Formula & Space group & Functional & Remark & Net magnetic moment [μB per atom] \\
\hline
WTiGe2Si2 & No. 22 & DFT (r2SCAN) & - & 0.00 \\
2H-NbTe2 & - & r2SCAN+rVV10 & the magnetic order is undecided & 0.00 \\
Ir3Ta5O & No. 193 & DFT (r2SCAN) & - & 0.00 \\
SnNaRbSbBr & No. 160 & HSE06+D3 & - & 0.00 \\
Ti4C3O & No. 166 & DFT (r2SCAN) & - & 0.00 \\
RuNiLaP2 & No. 119 & DFT (r2SCAN) & the magnetic order is undecided & 0.11 \\
IrMg2As & No. 216 & r2SCAN+rVV10 & - & 0.00 \\
TaSnTe2 & No. 187 & r2SCAN+rVV10 & - & 0.00 \\